DFT results

## (11-20)-oriented BaPtAl2 surface in R3m, slab thickness = 6.5 Å
rMS-RPBEl results
remark: doubtful: it includes the strain energy of another functional's geometry
E_surf: 0.8 J m-2

## SrAg3Ga in I4mm
r²SCAN results
a-axis length: 4.775 Å
lattice parameter c: 9.950 Å